Computed values

* ordered ZnSe0.75Te0.25 (space group P3m1): PET-MAD-S 1.6 (machine-learned potential) shear modulus (Hill average) 27.76 GPa, Young's modulus (Hill average) 71.55 GPa, elastic constant C11 94.59 GPa, elastic constant C12 40.39 GPa, elastic constant C13 31.18 GPa, elastic constant C33 114.0 GPa
* BaGa2Se2Te2 (space group Cccm): PBEsol shear modulus (Hill average) 15.54 GPa, Young's modulus (Hill average) 39.10 GPa, Poisson's ratio (Hill average) 0.258, longitudinal speed of sound in a polycrystal 3.025 km/s, transverse speed of sound in a polycrystal 1.726 km/s
* Pt2AgAu5 (space group I4/mmm): PET-OMAD-S (machine-learned potential) shear modulus (Hill average) 32.60 GPa, Young's modulus (Hill average) 92.22 GPa, highest zone-centre vibration of the computed cell 175.9 cm⁻¹, energy of mixing from PtAg3 and PtAu3 in the Pm-3m structure -13.60 meV/atom, Poisson's ratio (Hill average) 0.414, longitudinal speed of sound in a polycrystal 3.434 km/s
* MgScHf (space group P3m1): PET-MAD-S 1.6 (machine-learned potential) shear modulus (Hill average) 23.85 GPa, Young's modulus (Hill average) 62.57 GPa, elastic constant C11 108.6 GPa, elastic constant C12 38.52 GPa, elastic constant C13 22.40 GPa, elastic constant C33 115.5 GPa